Simulation summary

When the F-Zr pair (F<sub>O</sub>–Zr<sub>Hf</sub>) in o-HfO<sub>2</sub> in Pca2<sub>1</sub>, #29 (net charge 0, electron spin 1/2, host O site with 3 bonds to Hf averaging 2.10 Å, symmetry close to C1) is calculated with r2SCAN on HSE06 geometries (remark: the electron may be partly the host's own), the integrated spin density summed over all F sites is 0.02 electrons, the integrated spin density summed over all Hf sites is 0.23 electrons, the integrated spin density summed over all O sites is 0.28 electrons and the integrated spin density summed over all Zr sites is 0.46 electrons.